Calculated properties

gaseous GaBr3(SMe2) was studied in PBE0-D3(BJ), where its d_min(Ga-Br), central atom to ligand equals 2.295 angstrom, its largest Ga-Br separation between central Ga and a ligand Br equals 2.310 angstrom, its Ga-S bond length (central atom to ligand) equals 2.415 angstrom, its IAO net atomic charge on the central gallium atom equals 0.48 e and its Q_Bader of the central Ga equals 1.41 e.